First-principles data

| compound | system | theory | remark | Bader charge of Hf (ground state) [e] | Bader charge of Hf (with the core hole, counting its charge) [e] |
|---|---|---|---|---|---|
| fluorinated m-HfO<sub>2</sub>(-111) slab with 18.3 F atoms per nm² of surface | surface Hf atom (bonded to 3 O and 4 F, and to O of the adsorbate; 2.2 Å below the adsorbate-free surface's top heavy atom) beside intact adsorbed RuO4, θ = 0.76 nm⁻² | r²SCAN on r²SCAN+rVV10 geometries | the surface is metastable, as it has a lower form; a bond of the surface opens | 2.73 | 2.91 |